Calculated properties

Formula & Case & Method & Remark & Result \\
\hline
wurtzite CoO(0001) with 5.7 bridging OH per nm² (a model of cobalt's native oxide), carrying the product of Mo(CO)6 → Mo(CO)5* + CO & reaction Mo(CO)5* + H2 → Mo(CO)5(H2) (which leaves the surface), 1.40 nm² cell, gas at 10 Pa & transition-state theory on rev-vdW-DF2//r²SCAN+rVV10 & not checked against measurements; this method nearly closes the oxide's gap & Arrhenius activation energy of the reaction from the adsorbed state (250 °C) 0.75 eV; log10 of the rate constant of the reaction from the adsorbed state in s⁻¹ (250 °C) 4.4; log10 of the reverse rate constant in s⁻¹ (250 °C) 9.8; log10 of the reaction probability per collision (250 °C) -8.8 \\
non-crystalline HfO$_{2}$ with 6.7 surface OH groups per square nanometer & trichloro(cyclopentadienyl)hafnium adsorbed on a full inhibitor layer of aniline (bound by aniline + OH* → C6H6N* + H2O; 4.2 per nm²), A = 1.19 nm², P = 10 Pa & transition-state theory on optB88-vdW//r²SCAN+rVV10 & not checked against measurements; one patch of a glass that a learned potential made; with estimated vibrations & log10 of the equilibrium fractional coverage by the intact molecule, ignoring reactions (250 °C) -7.5 \\
clean (100) surface of TiN & reaction [C4H9S]* + GaCl3 → Cl* + [C4H9S]GaCl2 at a full inhibitor layer of butanethiol (bound by BuSH → C4H9S* + ½ H2; 5.6 per nm²), less one molecule per cell,, simulation cell cross-section 1.78 nm² & r²SCAN+rVV10 & not checked against measurements; the reference layer relaxed to a lower form & reaction energy (from the separated reactants to the separated products) 0.01 eV \\
Si(100)-(2×1), with one H on each dimer atom versus amorphous Si3N4 with 4.3 NH2 and 4.3 NH per nm² & initial uptake of bis(acetylacetonato)dioxomolybdenum with no inhibitor, p$_{precursor}$ = 10 Pa & transition-state theory on rev-vdW-DF2//r²SCAN+rVV10 (no better than guessing on published processes) & this method missed its lab check on sticking probabilities; first steps on ideal surfaces, not a film's selectivity; one patch of a glass that a learned potential made; the limits are for a further step that takes 1 s or no time; the slab has a lower form; this approach missed its lab check on selectivity; uptake on Si3N4 may be too low & lower limit of log10 of the uptake rate on H-terminated Si over that on Si3N4 (250 °C) -2.9; lower limit of log10 of the uptake rate on H-terminated Si over that on Si3N4 (350 °C) -4.4; upper limit of log10 of the uptake rate on H-terminated Si over that on Si3N4 (250 °C) -1.6; upper limit of log10 of the uptake rate on H-terminated Si over that on Si3N4 (350 °C) -1.3 \\
clean (111) surface of iridium & tetrakis(dimethylamido)hafnium adsorbed on a full inhibitor layer of (dimethylamino)trimethylsilane (bound by SiMe3(NMe2) → SiC5H14N* + ½ H2; 1.9 per nm²), less one molecule per cell,, simulation cell cross-section 1.59 nm² & optB88-vdW//r²SCAN+rVV10 & not checked against measurements & molecular adsorption energy (negative if bound) -2.59 eV \\
amorphous SiO$_{2}$ with 4.1 OH per nm² after the reaction O-H* + CoCp2 → O-Co(C$_{5}$H$_{5}$)* + CpH & reaction Co(C5H5)* + H2 → CoH* + CpH, A = 1.45 nm², P = 10 Pa & transition-state theory on r²SCAN+rVV10 & not checked against measurements; a spin crossing wasn't calculated; one patch of a glass that a learned potential made; the precursor's own reaction is doubtful; the slab has a lower form & Arrhenius activation energy of the reaction from the adsorbed state (250 °C) 0.74 eV; log10 of the prefactor of the reaction from the adsorbed state in s⁻¹ (250 °C) 12.1; log10 of the rate constant of the reaction from the adsorbed state in s⁻¹ (250 °C) 5.0; log10 of the reverse rate constant in s⁻¹ (250 °C) 11.8; log10 of the forward rate per site in s⁻¹, ignoring the reverse reaction (250 °C) -1.7 \\
amorphous Si$_{2}$N$_{2}$O substrate exposing 1.7 NH$_{2}$, 3.4 OH and 3.4 NH sites per square nanometer & MoCl5 adsorbed, simulation cell cross-section 1.18 nm² & transition-state theory on HSE06-D3(BJ)//r²SCAN+rVV10 & not checked against measurements; includes a surface proton's move; one patch of a glass that a learned potential made; the slab has a lower form & Arrhenius activation energy of molecular desorption (250 °C) 1.59 eV; log10 of the rate constant of molecular desorption in s⁻¹ (150 °C) -0.3; log10 of the rate constant of molecular desorption in s⁻¹ (250 °C) 3.4; log10 of the rate constant of molecular desorption in s⁻¹ (350 °C) 5.8; log10 of the rate constant of molecular desorption in s⁻¹ (450 °C) 7.6 \\
clean (110) surface of molybdenum & reaction [C5H7O2]* + MoF6 → F* + [C5H7O2]MoF5* at a full inhibitor layer of acetylacetone (enol) (bound by Hacac → C5H7O2* + ½ H2; 3.3 per nm²), simulation cell cross-section 1.54 nm² & r²SCAN+rVV10 & not checked against measurements & transition-state energy (relative to the separated reactants) 1.01 eV; reaction energy (from the separated reactants to the adsorbed products) -0.96 eV \\